We ran r2SCAN+rVV10 on the removal of one surface atom as SiF3(g) on Si(111), with one F on each top Si atom, after adsorbing 10.4 F per nm² (1.15 nm² cell) (remark: not checked against measurements; a rebuilt layer, which a real surface needn't reach; an upper bound) and found that its energy required for removal at the least strongly held site found, any ligands being taken from the surface is 2.84 eV.
When the removal of one surface atom as Ru(g) on initially bare Ru(10-10), after adsorbing 1.1 H per nm² (0.92 nm² cell) is calculated with rev-vdW-DF2//r2SCAN+rVV10 (remark: not checked against measurements; an upper bound; its electronic state is in doubt; r2SCAN+rVV10's magnetism here may be an artefact), the energy required for removal at the least strongly held site found, any ligands being taken from the surface is 8.27 eV.
We ran r2SCAN+rVV10 on the removal of one surface atom as CH(g) on diamond(100)-(2×1), with one H on each dimer atom, after adsorbing 2.0 O per nm² (1.01 nm² cell) (remark: not checked against measurements; a rebuilt layer, which a real surface needn't reach; an upper bound) and found that its energy required for removal at the least strongly held site found, any ligands being taken from the surface is 8.41 eV.
When the removal of one surface atom as Au(g) on S adsorbed on clean Au(100), coverage 3.0 nm⁻² (1.34 nm² cell) is calculated with RPBE//r2SCAN+rVV10 (remark: not checked against measurements; an upper bound), the energy required for removal at the least strongly held site found, any ligands being taken from the surface is 2.44 eV.